DFT results

We ran WC on hexagonal RbIrS₂ [P6₃/mmc] (remark: doubtful: it includes the strain energy of another functional's geometry) and found that its heat of formation is -0.74 eV/atom.
We ran MACE-MPA-0 (machine-learned potential) on cubic Fe₄Ni₈In₃Ga [Pm-3m] (remark: without LO-TO splitting) and found that its ω_max(Γ) is 234 1/cm.
We ran optB88-vdW on BaSrGe4O6 [Amm2] and found that its electron effective mass m* is 0.34 m_0.
We ran PBEsol on orthorhombic Ti₃HfC₃ [Cmcm] and found that its atomic volume is 11.8 Å3/atom.
We ran SevenNet-l3i5 (machine-learned potential) on Co2Ni2CuRu2 [Pm] and found that its atomic volume is 12.0 Å3/atom.
When tetragonal Ca₂Ir₄ZnSi₃ [P-4m2] is calculated with PBEsol, the DOS near E_F (about ±0.2 eV) is 0.316 states/eV per atom, the Voigt–Reuss–Hill shear modulus is 56.05 GPa, the E_Hill is 150.8 GPa, the c11 is 238.7 GPa, the c12 is 111.9 GPa and the c13 is 132.4 GPa.
When YCo2As2 [I4/mmm] is calculated with HSE03, the atomic volume is 15.6 Å3/atom.
We ran MACE-MPA-0 (machine-learned potential) on cubic TaCoCu₄ [F-43m] and found that its atomic volume is 12.3 Å3/atom.